Q: What does DFT-r2SCAN give for CaSnN2 (calcium tin nitride) [R-3m, #166] (temperature: 300)?
A: The lattice thermal conductivity along c at 300 K by the Boltzmann equation in r2SCAN is 12.52 W/(m K).

Q: What does DFT-r2SCAN give for LiAlSb4O8 [P-4b2, #117]?
A: The calculated least direct gap is 2.54 eV.